Calculated properties

hydrogenated amorphous silicon, with 10% H (modelled as H12Si108), one H2O molecule, at one cell's bottleneck, in a ring of 8 Si atoms, centred 1.77 Å from the nearest atom of the undisturbed glass, closest contact O to Si 1.91 Å by PBE0-D3(BJ) on r2SCAN+rVV10 geometries (remark: not checked against measurements; a learned potential made the glass; bonds of the glass change; for the intact gas, which may also react with the glass; a lower path may be missing) → activation energy for permeation, from the gas phase to the top of the easiest path through the glass 2.72 eV, diffusion activation energy ED (maximum along the most favourable pathway through the glass, measured from the most stable site) 3.26 eV
SiBr4/CoSi2(111), clean surface, Si-Co-Si trilayer termination, adsorbed as the whole molecule, 0.91 per square nanometre by r2SCAN+rVV10 (remark: at best metastable, as a reacted form is lower in r2SCAN+rVV10) → shortest nonbonded distance from Br of the adsorbed species to Si of the substrate surface 3.94 Å, largest Δd(Br-Si) on adsorption 0.003 Å
β-ZrF4 (-111) surface, top Zr atom (originally bonded to 6 F) carrying 2 Cl (the surface has 2 F fewer), 1.80 nm² supercell by r2SCAN+rVV10 → Bader charge on Zr 2.73 e, total Bader charge on the ligands -1.19 e, Δz(Zr), outward positive 0.11 Å, shortest surface bond of the Zr atom 2.06 Å, residual coordination number of the Zr atom to the surface 4
copper dialuminide (CuAl2) in I4/mcm, (112) surface, outer planes as cut: Al2Cu2/Al/Al/Al2Cu2 at depths of 0.0/0.7/1.4/2.1 Å, axes: 6.0 × 6.0 × 4.9 Å by r2SCAN+rVV10//rev-vdW-DF2 (remark: not checked against measurements) → electron work function 4.6 eV